First-principles data

| compound | symmetry | case | observed | functional | calculated band gap [eV] |
|---|---|---|---|---|---|
| Cd2SeTe | P-4m2 | -2.25% uniaxial strain along [001] | - | HSE06 | 1.36 |
| Ta₂MoCB₂ | Pm | - | - | GGA-PBEsol | 0.00 |
| MgScCuZn | F-43m | - | - | HSE06 | 0.00 |
| alpha-As₂Se₃ | - | - | band gap = 2.1 eV (crystalline) | HSE12 | 2.32 |
| LiAgGa₂Se₃Te | P1 | - | - | vdW-DF-cx | 1.15 |
| Zr₅Zn | P6̄2m | under +0.75% shear between [11̄00] and [112̄0] | - | HISS | 0.00 |
| WAs₂ | C2/m | - | - | v2-sregTM | 0.00 |
| WCo3 | I4/mmm | - | - | r²SCAN | 0.00 |
| ScGa₂Al₂N₅ | R3m | (0001) plane strained biaxially by +1% | - | HSE06 | 3.70 |
| HfNbN₂ | P3̄m1 | superlattice, 2/2 stacking | - | PBEsol+DMFT | 0.00 |
| Na4HClBr2 | P2/m | - | - | HSE06 | 4.88 |
| GaAl₃BAs₅ | R3m | (0001) plane strained biaxially by +1.5% | - | GGA-PBEsol | 0.17 |
| CsNa2Bi | Pmmn | - | - | HSE12s | 0.42 |
| K2Al2P2S | C2/m | - | - | HSE06 | 2.88 |
| half-Heusler LiMgAs | - | - | - | WC | 1.26 |
| ScGe₂NbO₈ | I4̄ | - | - | CAM-B3LYP | 7.83 |